Relaxed structures from a DFT study of the gas-phase insertion SiF4 + GeH2 → GeH2FSiF3

They can include metastable forms and fragments. Learned potentials proposed many of the starting structures.

A free molecule (4 F, 1 Ge, 2 H and 1 Si atoms, singlet), relaxed in ωB97X-D3(BJ):
8
pbc="F F F"
F 0.406 1.028 -2.04
Ge -0.718 0.35 -0.886
H -1.68 1.477 -0.495
H -1.438 -0.801 -1.597
Si 0.623 -0.379 0.922
F -0.294 -0.95 2.083
F 1.618 -1.529 0.487
F 1.482 0.804 1.525
